First-principles data

Formula, Symmetry, Functional, Result
monoclinic PdAg8Au3, No. 10, r2SCAN, elastic constant (C46) -13.2 GPa
monoclinic La4Ir2Sn3Ge2, No. 12, r2SCAN, elastic constant (C44) 47.9 GPa; elastic constant (C55) 38.3 GPa; elastic constant (C66) 13.7 GPa; elastic constant (C15) -8.3 GPa; elastic constant (C25) -0.6 GPa; elastic constant (C35) -6.1 GPa